Simulation summary

Pd$_2$MgCa$_2$ in Immm was studied in r2SCAN, where its longest Ca–neighbour distance in the first coordination sphere equals 3.764 angstrom.
Ca3MgO4 in Cmmm (+0.8% uniaxial strain along [001]) was studied in r2SCAN, where its longest Ca–neighbour distance in the first coordination sphere equals 2.406 angstrom and its mean transverse normal strain equals -0.184 %.